First-principles data

TiMo6Co [C2/m, no. 12], neutral Mo vacancy defect (next to 1 Co, 10 Mo and 3 Ti), 24-atom supercell, referenced to the pure elements
functional: DFT-PBEsol
formation enthalpy: 3.22 eV

Ta2Ge [Pnma, no. 62]
functional: DFT-r2SCAN
DOS near EF (about ±0.4 eV): 0.346 states/eV per atom